DFT results

| formula | case | functional | remark | core-level Ru 3d5/2 binding-energy shift (relative to the substrate's own line) [eV] | initial-state part of the Ru 3d5/2 shift (relative to the substrate's own line) [eV] | final-state (screening) part of the Ru 3d5/2 shift (relative to the substrate's own line) [eV] |
|---|---|---|---|---|---|---|
| bare RuAl(110) | surface Ru atom (bonded to 6 Al and 4 Ru, and to C and Si of the adsorbate; 0.2 Å above the adsorbate-free surface's top heavy atom) beside reacted SiHMe3 (split into C2H6Si (on Ru), H (on Ru) and CH3 (on Ru)), coverage 1.00 per nm² | r2SCAN ΔSCF on r2SCAN+rVV10 geometries | its lab check passed, but had no case like this; other products may be lower | 0.43 | 0.41 | 0.02 |